Simulation summary

With DFT-r2SCAN, we obtain for La6Cu6O17 (space group P312) a mean Bader charge (La) of 2.14 e, a mean Bader charge (Cu) of 1.19 e and a mean Bader charge (O) of -1.18 e.

With DFT-r2SCAN, we obtain for Pd14MnTi (space group P4/mmm) a states at the Fermi level per eV per atom of its element (Ti 3d) of 0.35, a states at the Fermi level per eV per atom of its element (Mn 3d) of 0.13 and a states at the Fermi level per eV per atom of its element (Pd 4d) of 0.87.

Calculations on AlAg14Mg (space group Amm2) with DFT-r2SCAN yield a nearest neighbours (Ag–Al) of 2.84 Å, a nearest neighbours (Mg–Ag) of 2.85 Å and a nearest neighbours (Ag–Ag) of 2.86 Å.

With DFT-r2SCAN, we obtain for YCo2Al2 (space group I4/mmm) a volume of 16.2 Å³/atom.

With DFT-r2SCAN, we obtain for colquiriite-type GaSrLiF6 an energy above hull of 0.0 meV/atom, a cohesive energy of 4.72 eV/atom and a density of 3.89 g/cm³.

Calculations on Zr5TaC6 (space group C2/m) with DFT-r2SCAN yield a resistivity times mean free path along worst axis of 19.5 ×10⁻¹⁶ Ω m².

Calculations on Mn2CrTi3(PO4)6 (space group R3) with DFT-HSE06 yield a theoretical least direct gap of 1.60 eV.

Calculations on Fe6CrGe (space group P4/mmm) with DFT-r2SCAN yield an interband ε2 (0.5 eV) of 53, an interband ε2 (0.75 eV) of 39, an interband ε2 (1 eV) of 37, an interband ε2 (1.25 eV) of 31, an interband ε2 (1.5 eV) of 36 and an interband ε2 (2 eV) of 35.

With r²SCAN+rVV10 shifted to the HSE06 gap, we obtain for DySmS2I2 (space group Pmm2) a refractive index at long wavelengths of 2.18, an electronic permittivity of 4.75, a refractive index at 589 nm of 2.29, a birefringence at long wavelengths of 0.098, a birefringence at 589 nm of 0.124 and a Abbe number of 14.

With r²SCAN+U+rVV10, we obtain for MnNa5I8 (space group Cmmm) a magnetisation of 0.094 T.

With DFT-r2SCAN, we obtain for InAg6Sb (space group Pmm2) a states at the Fermi level per eV per atom of its element (Ag 4d) of 0.048, a states at the Fermi level per eV per atom of its element (In 5s) of 0.083, a states at the Fermi level per eV per atom of its element (In 5p) of 0.58, a states at the Fermi level per eV per atom of its element (Sb 5s) of 0.045 and a states at the Fermi level per eV per atom of its element (Sb 5p) of 0.52.

With DFT-r2SCAN, we obtain for MnCo3S4 (space group P-43m) a mean electron effective mass of 0.91 m_e.

Calculations on Y3RuSn3 (space group C2/m) with DFT-r2SCAN yield a net magnetic moment of 0.05 μB/atom.

Calculations on Ni2TaSn (space group P63/mmc) with DFT-r2SCAN yield a mean Bader basin volume (Ni) of 13.2 Å³, a mean Bader basin volume (Ta) of 14.8 Å³ and a mean Bader basin volume (Sn) of 17.8 Å³.

Calculations on La3Co2Zn9 (space group Immm) with DFT-r2SCAN yield a field gradient Vzz (Co) of 3.76 ×10²¹ V/m², a field gradient's asymmetry (Co) of 0.89, a quadrupole coupling size (Co) of 38.2 MHz and a highest NQR line (Co) of 7.48 MHz.

Calculations on AuMnKS2 (space group Cmme) with r²SCAN+rVV10 yield a net magnetic moment of 0.00 μB/atom.